Calculated properties

According to r²SCAN, Mg2Ni3GaH2 (P4/mmm) has a magnetic moment per atom of 0.0 μB per atom.